According to r2SCAN+rVV10, the band of the Si-O stretch of OH bonded to Si (mixed with the bend of OH bonded to Si; motion of the slab's own bonds; the lower in wavenumber of 2 such; 2 modes per cell) at the reacting site before the step O-SiMe3* + ZrCp(NMe2)3 → O-Zr(C5H5)(NMe2)2* + SiMe3(NMe2) (earlier: SiMe3(NMe2) binds at O-H and loses NMe2 as HNMe2) on (101)-oriented alpha-cristobalite SiO2 with 4.9 Q3 Si-OH surface sites per nm² (cell area 1.6 nm²) (remark: not checked against measurements) has a surface-normal component of the infrared intensity per cell of 200 km/mol.